Computed values

At the PBEsol+DMFT level, trigonal FeNi2 (P-3m1, no. 164) shows a largest lasting moment of a d shell in the paramagnet of 2.054 μB and a largest instantaneous moment of a d shell of 2.497 μB.

According to PBEsol+DMFT, Li on the Ni site (next to 12 Ni) in tetragonal Ni3Fe (P4/mmm, no. 123) (on 1 of 24 sublattice sites) has a largest lasting moment of a d shell in the paramagnet of 2.294 μB and a largest instantaneous moment of a d shell of 2.621 μB.

According to PBEsol+DMFT, triclinic Ca3RhZn3 (P-1, no. 2) has a largest lasting moment of a d shell in the paramagnet of 0.030 μB and a largest instantaneous moment of a d shell of 0.910 μB.

At the PBEsol+DMFT level, neutral antisite Hf on the Fe sublattice in orthorhombic HfFeIn5 (Pmmm, no. 47) (supercell size: 28 atoms) shows a largest lasting moment of a d shell in the paramagnet of 1.654 μB and a largest instantaneous moment of a d shell of 2.169 μB.

At the PBEsol+DMFT level, orthorhombic MnAl2 (Fddd, no. 70) shows a largest lasting moment of a d shell in the paramagnet of 1.417 μB and a largest instantaneous moment of a d shell of 2.383 μB.

At the PBEsol+DMFT level, tetragonal Rh5NiAl4(110) surface (P4/mmm, no. 123) (4.2 Å thick layer) shows a largest lasting moment of a d shell in the paramagnet of 0.521 μB, a largest instantaneous moment of a d shell of 1.180 μB and a mass enhancement of the quasiparticles of 1.536.

At the PBEsol+DMFT level, trigonal Rb2LiCrBr6 (P-3m1, no. 164) shows a largest lasting moment of a d shell in the paramagnet of 3.164 μB and a largest instantaneous moment of a d shell of 3.334 μB.

At the PBEsol+DMFT level, Nb2Mn3Ge (R-3m) shows a largest lasting moment of a d shell in the paramagnet of 1.082 μB and a largest instantaneous moment of a d shell of 2.243 μB.

According to PBEsol+DMFT, a (110)-cut slab of Y2RuCo (thickness t ≈ 7 Å) has a largest lasting moment of a d shell in the paramagnet of 0.931 μB, a largest instantaneous moment of a d shell of 1.576 μB and a mass enhancement of the quasiparticles of 2.045.

At the PBEsol+DMFT level, Ag on the Cu site in orthorhombic CuInCrS4 (Imma, no. 74) (on 1 of 4 sublattice sites) shows a largest lasting moment of a d shell in the paramagnet of 3.048 μB and a largest instantaneous moment of a d shell of 3.293 μB.

According to PBEsol+DMFT, L12 TaRh3 has a largest lasting moment of a d shell in the paramagnet of 0.050 μB and a largest instantaneous moment of a d shell of 1.263 μB.

According to PBEsol+DMFT, vanadium on the Hf site (site 2 of 2) in orthorhombic Hf3Pd4Bi2Sb2 (Fmm2, no. 42) (on 1 of 9 sublattice sites) has a largest lasting moment of a d shell in the paramagnet of 2.773 μB and a largest instantaneous moment of a d shell of 3.261 μB.

According to PBEsol+DMFT, Pd substituting for Ca in scheelite-type CaMoO4 (I41/a) (1 in 4) has a largest lasting moment of a d shell in the paramagnet of 1.688 μB and a largest instantaneous moment of a d shell of 1.775 μB.

According to PBEsol+DMFT, a neutral Ti-on-Ag antisite in TiAgAl2 (P4/mmm) (32-atom cell) has a largest lasting moment of a d shell in the paramagnet of 0.616 μB and a largest instantaneous moment of a d shell of 1.764 μB.

At the PBEsol+DMFT level, tetragonal K2NiCl5 (I4mm, no. 107) shows a largest lasting moment of a d shell in the paramagnet of 1.025 μB and a largest instantaneous moment of a d shell of 1.390 μB.

According to PBEsol+DMFT, monoclinic FeRhS4(001) surface (P21/c, no. 14) (11.0 Å thick layer) has a largest lasting moment of a d shell in the paramagnet of 0.876 μB, a largest instantaneous moment of a d shell of 1.715 μB and a mass enhancement of the quasiparticles of 2.139.